Computed values

formula; system; theory; remark; Bader charge of Ru (ground state) [e]; Bader charge of Ru (with the core hole, counting its charge) [e]
clean RuAl(110); "surface Ru atom (bonded to 6 Al and 4 Ru, and to Cl of the adsorbate; level with the adsorbate-free surface's top heavy atom; one of 2 alike) beside reacted InCl3 (split into ClIn (on Ru) and 2 × Cl (on Al and Ru)), coverage 1.00 per nm²"; r2SCAN on r2SCAN+rVV10 geometries; other products may be lower; -1.60; -1.46
Ru(0001) with a quarter monolayer of atomic oxygen adsorbed at hcp hollows in a (2×2) arrangement; "surface Ru atom (bonded to O and 9 Ru, and to Ge of the adsorbate; 1.1 Å below the adsorbate-free surface's top heavy atom) beside reacted GeH4 (split into GeH3 (on Ru) and H (on Ru)), coverage 0.99 per nm²"; r2SCAN on r2SCAN+rVV10 geometries; other products may be lower; 0.23; -0.09